Calculated properties

[r2SCAN] cubic boron nitride, (Si_B–C_N) defect complex, minimum-energy configuration at every charge state (remark: not checked against measurements): algebraically smallest eigenvalue of Pij, the elastic dipole tensor, in the 0 charge state (positive if the crystal expands) = 20.6 eV, intermediate eigenvalue of the elastic dipole tensor in charge state 0 (positive for lattice expansion) = 20.6 eV, elastic dipole tensor, max. principal value (q = 0, > 0 for expansion) = 21.5 eV
[DD-r²SCAN] alpha-alumina (space group R-3c, #167), (Cl_O–Cl_O) defect complex, minimum-energy configuration at every charge state (remark: not checked against measurements): minimum eigenvalue of the elastic dipole tensor P(q = +2), electron chemical potential at the VBM (positive for a defect that expands the host) = 29.7 eV, elastic dipole P_mid (intermediate eigenvalue, positive for outward expansion of the crystal), charge +2, EF = VBM = 36.0 eV, P1 in the +2 charge state for EF = Ev (elastic dipole principal values ordered P1 ≥ P2 ≥ P3, positive for dilatation of the crystal) = 60.4 eV
[r2SCAN] HfZrO4 (space group Pc), Y on Zr's site next to a vacancy of O, an ordered alloy, in its lowest form at each charge (remark: the supercell may bias an open shell's anisotropy; not checked against measurements): minimum eigenvalue of the elastic dipole tensor P(q = +2), electron chemical potential at the VBM (positive for a defect that expands the host) = 3.5 eV, elastic dipole P_mid (intermediate eigenvalue, positive for outward expansion of the crystal), charge +2, EF = VBM = 6.5 eV, P1 in the +2 charge state for EF = Ev (elastic dipole principal values ordered P1 ≥ P2 ≥ P3, positive for dilatation of the crystal) = 11.7 eV
[r2SCAN] rhombohedral perovskite lanthanum aluminate, (Sr_La–Mg_Al) defect complex, minimum-energy configuration at every charge state (remark: rough, as the host's stress is far from linear; not checked against measurements): algebraically smallest eigenvalue of Pij, the elastic dipole tensor, in the 0 charge state (positive if the crystal expands) = 6.3 eV, intermediate eigenvalue of the elastic dipole tensor in charge state 0 (positive for lattice expansion) = 17.8 eV, elastic dipole tensor, max. principal value (q = 0, > 0 for expansion) = 19.8 eV
[HSE06] β-Ga2O3 (space group C2/m), C on O's site next to Zn on Ga's site, in its lowest form at each charge (remark: not checked against measurements): minimum eigenvalue of the elastic dipole tensor P(q = +3), electron chemical potential at the VBM (positive for a defect that expands the host) = 4.2 eV, elastic dipole P_mid (intermediate eigenvalue, positive for outward expansion of the crystal), charge +3, EF = VBM = 10.1 eV, P1 in the +3 charge state for EF = Ev (elastic dipole principal values ordered P1 ≥ P2 ≥ P3, positive for dilatation of the crystal) = 15.2 eV
[r2SCAN] rutile SnO2 (space group P42/mnm), Mo on Sn's site, in its lowest form at each charge (remark: the supercell may bias an open shell's anisotropy; not checked against measurements): algebraically smallest eigenvalue of Pij, the elastic dipole tensor, in the 0 charge state (positive if the crystal expands) = -2.6 eV, intermediate eigenvalue of the elastic dipole tensor in charge state 0 (positive for lattice expansion) = -2.0 eV, elastic dipole tensor, max. principal value (q = 0, > 0 for expansion) = -0.5 eV
[HSE06] GaN (gallium nitride), (Zn_Ga–Be_Ga) defect complex, minimum-energy configuration at every charge state (remark: not checked against measurements): minimum eigenvalue of the elastic dipole tensor P(q = -1), electron chemical potential at the VBM (positive for a defect that expands the host) = -8.0 eV, elastic dipole P_mid (intermediate eigenvalue, positive for outward expansion of the crystal), charge -1, EF = VBM = -5.2 eV, P1 in the -1 charge state for EF = Ev (elastic dipole principal values ordered P1 ≥ P2 ≥ P3, positive for dilatation of the crystal) = -2.7 eV
[r2SCAN] rock-salt titanium carbide (space group Fm-3m, #225), Be_Ti (remark: not checked against measurements): lowest eigenvalue of the elastic dipole tensor (positive for lattice expansion) = -2.7 eV, P2, elastic dipole tensor eigenvalue with P1 ≤ P2 ≤ P3 (positive for expansion) = -2.7 eV, highest principal component of the elastic dipole tensor, P_max (positive for expansion of the host) = -0.3 eV